| Crystal | Space group | Method | Remark | Bulk modulus K [GPa] |
|---|---|---|---|---|
| Ga2Al3N4P | I-4m2, no. 119 | GGA-PBEsol | - | 163 |
| MgScNO | P4/mmm, no. 123 | HISS | - | 199 |
| Ba2AgAuPb12 | I4/mmm | PET-OMAD-S (machine-learned potential) | - | 35 |
| Mg6CdZnO8 | C2/m, no. 12 | MACE-MPA-0 (machine-learned potential) | - | 147 |
| ordered Hf0.5Ti1.5Ru | Amm2, no. 38 | MACE-MPA-0 (machine-learned potential) | - | 169 |
| A15 V3Pt | Pm-3n, no. 223 | HSE03 | - | 246 |
| Hf3TiRh4Si4 | Pm | GGA-PBEsol | - | 204 |
| BaSrZrTaO6 | F-43m | SG4 | - | 178 |
| HfNbTi2O8 | Cmmm, no. 65 | GGA-PBEsol | - | 224 |
| BaSrO2 | P4/mmm | HSE06 | - | 82 |
| Ba5Cr5O14 | P-3m1, no. 164 | GGA-PBEsol | not the ground state | 111 |
| Y4GeBiTe2 | P2/m, no. 10 | HSE06 | - | 63 |